formula  symmetry  theory  shear modulus [GPa]  elastic modulus (E) [GPa]
Cs2AgLaCl6  Fm-3m  r²SCAN+rVV10  10  26
Na3TlLa3YSe8  R-3m  r²SCAN+rVV10  23  58
TiFeCoSi  R-3m  r2SCAN  132  327
Cr2IrPt  Cmcm  r2SCAN  113  287
La12TiPd12Sn11  Amm2  r2SCAN  37  98
W2SiO6  Pnma  r²SCAN+U  62  161
CsAlS2  C2/c  r2SCAN  8  22
Ca8Mn15CoP16  P1  r2SCAN  46  112
Sr2CuAsTe  P63/mmc  r²SCAN+rVV10  35  86
Y2PdAu  Fm-3m  r2SCAN  31  83
Rb3BaSrTaO6  C2  r2SCAN  35  89
KLiGdF5  P21/c  r2SCAN  26  66